Calculated properties

## Na2Mg2CTe in Pmm2
PBEsol results
average volume per atom: 24.0 A^3/atom

## LaYGa2O6 in P-3m1
SevenNet-0 (machine-learned potential) results
formation energy from the elements: -2.68 eV/atom

## TiSi3O8 in P-4m2, +1% uniaxial strain along [001]
r²SCAN results
average volume per atom: 18.6 A^3/atom

## indium monotelluride in P6_3/mmc, (0001)-plane biaxial strain: -1.2%
PBE+D3(BJ) results
minimum optical phonon frequency ω_min at the Γ point (imaginary modes negative): 17.59 cm-1

## NaMgHBr2 in Pmmm
PBEsol results
calculated E_g: 3.51 eV

## RbFeCl3 in P6_3/mmc, (0001)-plane biaxial strain: +2%
HSEsol results
calculated E_g: 2.83 eV

## ScTaPd2Ge2 in R3m
PET-OMat-S (machine-learned potential) results
bulk elastic modulus: 130 GPa

## Li2CdPb in Fm-3m
LDA results
bulk elastic modulus: 46 GPa

## Sr2TaHfO6 in P4/mmm, P = 5 GPa
PBEsol results
average volume per atom: 13.0 A^3/atom

## Ni2AgCu3 in Pm, (001)-plane biaxial strain: -1.2%
PBEsol results
average volume per atom: 11.8 A^3/atom

## Mg5SnO6 in Cm
r2SCAN+D3(BJ)-ATM results
remark: doubtful: it includes the strain energy of another functional's geometry
formation energy from the elements: -2.52 eV/atom

## PbSb2Te4 in R-3m, biaxially strained by +4.5% in the (0001) plane, cell otherwise fixed
r2SCAN+rVV10 results
nearest-neighbor distance averaged over all atoms: 3.151 Å
distance from antimony to the closest atom in its first coordination shell: 3.068 Å
largest Sb–ligand distance in the first coordination shell: 3.256 Å